Formula & Case & Functional & Remark & Result \\
\hline
In/Nb co-substituted Pca2₁ ZrO2 (In on 6.25% of cation sites, Nb on 6.25% of cation sites) & cell relaxed to zero stress, single Zr28In2Nb2O64 SQS, lowest-energy polarization inversion path found with no imposed uniformity, 32 f.u. & HSE06 on r²SCAN+rVV10 geometries & - & theoretical bandgap energy (at the transition state) 4.8 eV \\
zinc blende GaN with As on 8.33% of the anion sites & fully relaxed Ga48N44As4 supercell & HSE06 on r²SCAN+rVV10 geometries & this method missed its lab check & theoretical bandgap energy (counting any defect levels) 1.9 eV \\
zb-Ga0.75Sc0.25N:Gd with Gd on 12.5% of cation sites & zero stress, one Ga30Sc12Gd6N48 special quasirandom structure (SQS) & HSE06 on r²SCAN+rVV10 geometries & this method missed its lab check; 4f levels left out & theoretical bandgap energy (counting any defect levels) 3.3 eV \\
wurtzite AlN alloyed with Be and Si at 25% and 25% of the cation sites, respectively & zero stress, one Al24Be12Si12N48 special quasirandom structure (SQS) & DFT (PBEsol) & the same calculation in HSE06 missed its lab check & theoretical bandgap energy (counting any defect levels) 3.7 eV \\
Hf0.5Zr0.5O2 with the monoclinic P21/c structure, Co acceptors on 3.12% of the cation sublattice, O-site vacancies (1.56%) providing charge compensation & zero stress, one Zr16Hf15CoO63 special quasirandom structure (SQS) & HSE06 on r²SCAN+rVV10 geometries & not checked against measurements & theoretical bandgap energy (counting any defect levels) 4.5 eV \\
Pca2₁ ZrO2 with 6.25% Mn on cation sites, compensated by vacancies on 3.12% of O sites & zero stress, one Zr30Mn2O62 special quasirandom structure (SQS) & HSE06 on r²SCAN+rVV10 geometries & not checked against measurements & theoretical bandgap energy (counting any defect levels) 3.5 eV \\
layered hexagonal (held flat) AlN with Y on 16.7% of the cation sites, with the dopants filling adjacent basal planes in turn & stress-free, Al40Y8N48 cell & HSE06 on r²SCAN+rVV10 geometries & this method missed its lab check & theoretical bandgap energy (counting any defect levels) 3.6 eV \\
P21/c Hf0.5Zr0.5O2 with 6.25% of the cations replaced by Sn & lattice-matched to the polar phase's (001) plane under +2% biaxial strain, own minimum-energy orientation, cation disorder from a single Hf15Zr15Sn2O64 SQS & HSE06 on r²SCAN+rVV10 geometries & not checked against measurements & theoretical bandgap energy (counting any defect levels) 5.2 eV \\